{"formula": "α-quartz SiO2(0001) with 9.7 geminal silanols per nm²", "case": "etch step (*O)SiF3 + HF(g) + MeOH(g) → *OH + CH3OH(g) + SiF4(g) (HF breaking the last Si-O back bond, with MeOH as the proton's relay; once the site has reacted with 1 HF), 1.44 nm² cell", "xc": "transition-state theory on HSE06-D3(BJ)//r2SCAN+rVV10 with a ωB97M-V cluster correction", "remark": "r2SCAN+rVV10 missed its lab check on barriers", "common logarithm of the rate coefficient in s⁻¹ for crossing the barrier from the adsorbed state at 25 °C": -10.4, "common logarithm of the rate coefficient in s⁻¹ for crossing the barrier from the adsorbed state at 250 °C": -1.8, "common logarithm of the rate coefficient in s⁻¹ for crossing the barrier from the adsorbed state at 600 °C": 2.8}
{"formula": "amorphous oxide of Ga and Zn in the atomic ratio 1:1", "case": "O atom (bonded to 3 Ga and 1 Zn at 1.83 to 2.20 Å), no defects, quench #6", "xc": "LAK on r2SCAN geometries", "remark": "such values missed their lab check; a learned potential made the glass", "oxygen-17 quadrupolar coupling C_Q [MHz]": -2.99}
{"formula": "HBr-covered rutile SnO2(110) (3.1 HBr/nm², initially bare)", "case": "removal of one surface atom as SnBr4(g), in-plane supercell area: 1.29 nm2", "xc": "HSE06//r2SCAN+rVV10", "remark": "not checked against measurements; an upper bound; sensitive to the slab's thickness", "minimum removal energy over the sites sampled, any ligands coming from the surface [eV]": 6.08}
{"formula": "antipolar Pbca polymorph of Hf0.5Zr0.5O2 containing 3.12% lanthanum in its cation sublattice and 1.56% hydrogen in its anion sublattice", "case": "zero stress, one Zr16Hf15LaO63H special quasirandom structure (SQS)", "xc": "r2SCAN+rVV10", "remark": "not checked against measurements", "minimum pseudocubic lattice parameter [Å]": 5.030, "intermediate pseudocubic lattice parameter [Å]": 5.085, "length of the longest pseudocubic cell edge [Å]": 5.250}
{"formula": "bare bixbyite Y2O3(111)", "case": "F atom (in F5Mo; bonded to Mo; F-Mo 1.86 Å) of reacted MoF6 (split into F5Mo (on O and Y) and F (on Y)), coverage 0.52 per nm²", "xc": "r2SCAN on r2SCAN+rVV10 geometries", "remark": "other products may be lower", "Bader charge on F in the ground state [e]": -0.58}
{"formula": "amorphous oxide of Ga and Zn in the atomic ratio 1:2", "case": "H atom (neighbours Zn at 1.62 Å (which has 3 O), Zn at 1.82 Å (4 O); nearest O at 2.60 and 2.67 Å) at an O vacancy holding one H (charge -1; as H on metal; the missing O was bonded to 4 Zn; nearest metals Zn at 1.8 Å, Zn at 1.8 Å, Zn at 2.0 Å, Zn at 2.2 Å and Ga at 3.1 Å)", "xc": "LAK on r2SCAN geometries", "remark": "such values missed their lab check, which had only other elements; a learned potential made the glass; it may ionize in a larger cell; metals trap two of the electrons, and in HSE06 such forms are almost never as stable as charge +1", "²H quadrupole coupling constant C_Q [MHz]": 0.069, "electric field gradient asymmetry parameter": 0.11}
{"formula": "Sc_Ti defect at a depth of 0.6 Å in Si/Ti-terminated C54-TiSi2(131)", "case": "axes chosen so that a < b < c", "xc": "rev-vdW-DF2", "remark": "this method missed its lab check on pure metals", "Sc-for-Ti substitution energy vs. solid scandium and titanium [eV]": 0.16, "segregation energy relative to the equivalent site 4.6 Å below the surface (negative if this site is favored) [eV]": -0.49}
{"formula": "hexagonal lanthanum sesquioxide", "sg": "P-3m1, trigonal", "case": "complex of a N-on-O substitution and a Si-on-La substitution, charge -1, spin 1/2, on the O site with 4 La at a mean 2.39 Å, about C1 symmetry, nucleus: O with 4 La at 2.32 to 2.42 Å, 4.61 Å from the atom with the most spin", "xc": "DFT-HSE06", "remark": "this charge is never the stable one; the cell is far too small for this state", "isotropic hyperfine parameter a for ¹⁷O [MHz]": -2.43, "electron–nuclear dipolar coupling constant T for ¹⁷O (A∥ = A_iso + 2T) [MHz]": -4.13, "¹⁷O C_Q [MHz]": 0.92, "asymmetry parameter η": 0.78, "spin density integrated over the atom's Voronoi cell [electrons]": 0.079, "p-orbital spin population in the atom's PAW sphere [electrons]": 0.016}
{"formula": "product complex of the gas-phase ligand exchange MoO2(acac)2 + AlCl3 → MoO2(acac)Cl + Al(acac)Cl2", "case": "singlet; acac: acetylacetonate", "xc": "PW6B95-D3(BJ)//ωB97X-D3(BJ)", "remark": "not checked against measurements", "298 K enthalpy referenced to the isolated reactants [kJ/mol]": -202.2}
{"formula": "GaAl3P4", "sg": "P-43m", "case": "K on Al's site, an ordered alloy", "xc": "DFT-HSE06", "(+1/0) CTL above the VBM [eV]": 0.50, "(+1/0) CTL below the CBM [eV]": 1.81, "(0/−1) CTL above the VBM [eV]": 1.06, "(0/−1) CTL below the CBM [eV]": 1.25, "(−1/−2) CTL above the VBM [eV]": 1.47, "(−1/−2) CTL below the CBM [eV]": 0.84}
{"formula": "loss of one H atom from adsorbed (CH3)3CNH2 to the Mo(110) surface, leaving CH3C(CH2)(CH3)NH2* and H*, at a fluorine precoverage of 10.7 atoms per nm²", "case": "periodic surface cell of 1.12 square nanometres", "xc": "rev-vdW-DF2", "remark": "this method missed its lab check on clean surfaces' barriers; the layer has a lower arrangement that the search missed; the layer rearranges into a higher form than its reference, and a lower one may exist", "ΔE_TS relative to the clean surface (gas-phase reference for both) [eV]": 0.05}
{"formula": "TiB2 (titanium diboride)", "sg": "P6/mmm, hexagonal", "case": "vanadium-on-Ti substitution, chemical potentials bounded by the elemental phases or spontaneous vacancy formation, competing compounds not considered", "xc": "PBEsol on r2SCAN geometries", "remark": "not checked against measurements; may not be converged with the cell's size", "solution energy of V under Ti-rich conditions, relative to bulk V [eV]": 1.02, "solution energy of V under B-rich conditions, relative to bulk V [eV]": -2.36}
{"formula": "monoclinic HfO2", "sg": "P21/c", "case": "In on Hf's site next to Nb on Hf's site, charge +1, spin 1/2, about C1 symmetry, nucleus: O with 2 Hf at 2.14 to 2.23 Å and 1 In at 2.21 Å, with the most spin", "xc": "r2SCAN on HSE06 geometries", "remark": "in a test radical the isotropic part was over 25% off the all-electron value", "isotropic hyperfine parameter a for ¹⁷O [MHz]": -84.4, "electron–nuclear dipolar coupling constant T for ¹⁷O (A∥ = A_iso + 2T) [MHz]": -106}
{"formula": "amorphous oxide of In and Zn in the atomic ratio 1:5", "case": "Zn atom (bonded to 4 O; 3.38 Å from the defect) at an O vacancy with one H 2.6 Å away (charge +1; as H on metal; the missing O was bonded to 1 In and 3 Zn; the metals nearest to the vacant site are Zn at 2.4 Å, Zn at 2.6 Å, Zn at 2.7 Å, In at 2.9 Å and Zn at 3.1 Å)", "xc": "HSE06 on r2SCAN geometries", "remark": "such values missed their lab check; a learned potential made the glass; includes a lasting rearrangement of the glass", "⁶⁷Zn quadrupolar coupling constant C_Q [MHz]": -22.2}
{"formula": "the reactant complex of the gas-phase oxidative addition Ru(cod)(CO)2 + CH3OH → RuH(CH3O)(cod)(CO)2", "case": "singlet; cod: 1,5-cyclooctadiene", "xc": "PW6B95-D3(BJ)//ωB97X-D3(BJ)", "remark": "not checked against measurements", "298 K enthalpy referenced to the isolated reactants [kJ/mol]": -29.0}
{"formula": "H substituting for O (H_O) in amorphous In2O3 simulated with 150-atom cells", "xc": "DFT-HSE06", "remark": "a learned potential made the glass; not checked against measurements; leaves out levels buried in the valence band; some of its traps are shallow in r2SCAN, and may ionise in a larger cell", "site-to-site spread (SD) of the occupied defect Kohn-Sham eigenvalue, charge state -1 [eV]": 0.25}